- tetragonal GaTiSbO6 (P42nm, #102): r2SCANh calculated band gap 3.12 eV
- LiFe(SO4)F (C2/c): r2SCAN+U calculated band gap 3.67 eV
- monoclinic Mg2Sc2Te5 (Cm, #8): r²SCAN calculated band gap 0.88 eV
- LaNbO3 (P4/mbm): r²SCAN calculated band gap 0.00 eV